According to r2SCAN on r2SCAN+rVV10 geometries, a surface Ru atom (bonded to 9 Ru, and to C of the adsorbate; 0.1 Å above the adsorbate-free surface's top heavy atom; one of 2 alike) beside reacted GaEt3 (split into C2H5Ga (on Ru) and 2 × C2H5 (on Ru)) on uncovered (0001) face of ruthenium (at a coverage of 0.99/nm²) (remark: other products may be lower) has a Bader charge of Ru (ground state) of 0.11 e and a Bader charge of Ru (with the core hole, counting its charge) of -0.20 e.